First-principles data

We ran DFT-r2SCAN on Li2CoSnS4 (Pc) and found that its phonon free energy at 50 K is 44 meV atom⁻¹, its phonon free energy at 100 K is 41 meV atom⁻¹, its phonon free energy at 200 K is 27 meV atom⁻¹, its phonon free energy at 298 K is 4 meV atom⁻¹, its phonon free energy at 600 K is -109 meV atom⁻¹ and its phonon free energy at 1000 K is -316 meV atom⁻¹.
We ran DFT-r2SCAN on La2RhCuAs2O2 (P-4m2, #115) and found that its high-frequency edge of the phonon DOS is 498 cm-1, its average phonon frequency is 192 cm-1, its Debye temperature θD from the average phonon frequency is 368 K, its width of the widest forbidden frequency range between phonon bands is 22 cm-1, its E_ZPE is 35.7 meV atom⁻¹ and its gravimetric heat capacity at constant volume (298 K) is 0.291 J/g·K.
We ran r2SCAN with spin–orbit coupling on holes in hydroxylborite (Mg3(BO3)(OH)3) (remark: The holes are so heavy that they may hop rather than move in bands, which the calculation assumes) and found that its Seebeck coefficient (1e+18 cm⁻³ doping, 300 K) is 887 uV/K, its Seebeck coefficient (1e+19 cm⁻³ doping, 300 K) is 688 uV/K, its Seebeck coefficient (1e+20 cm⁻³ doping, 300 K) is 490 uV/K and its Seebeck coefficient (1e+21 cm⁻³ doping, 300 K) is 291 uV/K.
When PrRh3C (Pm-3m) is calculated with DFT-r2SCAN, the temperature coefficient of resistivity at 300 K is 0.38 % per K, the ρ(77 K) is 4.0 μΩ cm, the 300 K resistivity of a 8 nm line along the most conductive of the three axes is 120 μΩ cm, the current-weighted electron mean free path at 300 K is 28 nm, the Drude lifetime τD at T = 300 K is 27 fs and the electronic thermal conductivity κe at 300 K estimated using the Wiedemann-Franz law is 30 W/(m K).